[HSE] HfZrO4 (space group Pc), Al on Hf's site next to Y on Zr's site, polar orthorhombic phase, Hf and Zr in alternate (001) planes, charge -1, spin 1/2, about C1 symmetry, nucleus: Zr with 7 O at 2.00 to 2.31 Å, 3.2 Å from the atom with the most spin (remark: this charge is never the stable one; the isotropic part is numerically unsure by about 3 MHz; the isotropic part lacks core polarization): A(⁹¹Zr) principal value (smallest in magnitude) = 1.47 MHz, intermediate-magnitude principal value of the ⁹¹Zr hyperfine tensor = 1.67 MHz, largest-magnitude principal value of the ⁹¹Zr hyperfine tensor = 1.73 MHz
[HSE] baddeleyite (zirconium dioxide), pair made of a Cl atom occupying an O lattice site and interstitial F, charge +1, spin 1/2, on the O site with 3 Zr at a mean 2.09 Å, about C1 symmetry, nucleus: Zr with 7 O at 2.04 to 2.36 Å and 1 Cl at 2.92 Å, 2.18 Å from the atom with the most spin (remark: this charge is never the stable one; the isotropic part is numerically unsure by about 3 MHz; the isotropic part lacks core polarization): A(⁹¹Zr) principal value (smallest in magnitude) = 7.05 MHz, intermediate-magnitude principal value of the ⁹¹Zr hyperfine tensor = 7.56 MHz, largest-magnitude principal value of the ⁹¹Zr hyperfine tensor = 8.76 MHz
[HSE] zirconium orthosilicate (space group I41/amd, #141), pair made of an Al atom occupying a Si lattice site and a vacant O site, charge +2, spin 1/2, about C1 symmetry, nucleus: Zr with 8 O at 2.10 to 2.28 Å, 2.24 Å from the atom with the most spin (remark: the isotropic part is numerically unsure by about 3 MHz; the isotropic part lacks core polarization): A(⁹¹Zr) principal value (smallest in magnitude) = 8.66 MHz, intermediate-magnitude principal value of the ⁹¹Zr hyperfine tensor = 8.97 MHz, largest-magnitude principal value of the ⁹¹Zr hyperfine tensor = 9.57 MHz